Computed values

hydroxylated (101) face of α-cristobalite SiO$_{2}$ with 4.9 OH nm⁻² present as single silanols, band of the Si-O stretch of OH bonded to Si (mixed with the motion of the slab's own bonds; 4 modes per cell) at the reacting site before the step Mg-O-H* + HfCl4 → Mg-O-HfCl3* + HCl (earlier: MgCp2 binds at O-H and loses Cp as CpH, then H2O replaces the grafted group's Cp with OH, releasing CpH), 1.6 nm² cell | rev-vdW-DF2 (remark: other bonds also changed, which the equation doesn't show) | mean length of the stretching bonds 1.651 Å